Simulation summary

Task: estimate the r2SCAN result for As on Ga's site next to C on As's site in zinc-blende GaAs (space group F-43m) (charge 0, C3v symmetry, atom: the defect's C, with 1 As and 3 Ga as neighbours).
Answer: highest single-atom vibrational wavenumber with all other atoms frozen 509 cm-1, Einstein-oscillator wavenumber ν̃_E for one atom vibrating along its second-stiffest axis in an otherwise rigid lattice 508 cm-1 and Einstein wavenumber along the softest principal axis (all other atoms fixed) 427 cm-1